Computed values

AuGeLu (P63mc), +1% uniaxial strain along [1-100]; PBEsol; computed band gap 0.00 eV
AuSe2Y (C2/m); mTASK; hole mass (harmonic mean over directions) 0.474 m_e
C3TiZr5 (R3), on the lattice of TiTa5C3; r2SCAN+SOC; density of states within about 0.2 eV of the Fermi level 0.646 states/eV per atom
Au2CaHf (P4/mmm); r2SCAN+rVV10; density of states within about 0.2 eV of the Fermi level 0.657 states/eV per atom; mean Fermi velocity 4.455 10⁵ m/s